Calculated properties

calcium rhodium boride CaRh$_4$B (P6/mmm, #191); r2SCAN meta-GGA; reflectance (450 nm): 61 %; reflectance (550 nm): 59 %; reflectance (633 nm): 64 %; reflectance (650 nm): 64 %
TiNbVSn (F-43m); r2SCAN meta-GGA; shear modulus: 59.9 GPa; Young's modulus: 157 GPa; Poisson ratio: 0.31; density: 7.44 g/cm³; hydrostatic bulk modulus: 135 GPa; universal anisotropy index: 0.78
lithium mercury plutonium oxide LiHgPuO$_5$ (C2/c, #15); HSE06 hybrid DFT; calculated least direct gap: 2.54 eV
Pd$_5$Pt$_2$Cu intermetallic (Immm, #71); r2SCAN meta-GGA; interband ε2 (3 eV): 9.2; interband ε2 (5 eV): 4.6
RbBiOsO6 (P312); HSE06 hybrid DFT; calculated band gap: 1.2 eV
potassium silver bromide K$_6$AgBr$_5$ (C2/m, #12); r2SCAN+rVV10; electron mass (at 19° from the normal to the ab plane): 1.0 m_e; electron mass (at 19° from a): 1.4 m_e; electron mass (along b): 1.7 m_e
CaLaNi4Ge4 (P4/mmm); r2SCAN meta-GGA; permittivity at 633 nm (ε1): 1.5; permittivity at 633 nm (ε2): 11
Ce$_3$CI$_5$ (P$\bar{1}$, #2); r2SCAN+U; volume: 38 Å³/atom